Calculated properties

Crystal; Space group; System; Functional; Remark; Shortest Br-Al distance [Å]; Shortest Br-Ir distance [Å]; Distance of Br from the nearest ideal Ir site (a vacated one) [Å]
intermetallic IrAl; Pm-3m, #221; Br bound to the Ir vacancy, Br coordination: 8 Al + 5 Ir; r2SCAN; the real crystal is probably full of vacancies, unlike this ideal one; 2.51; 2.71; 0.37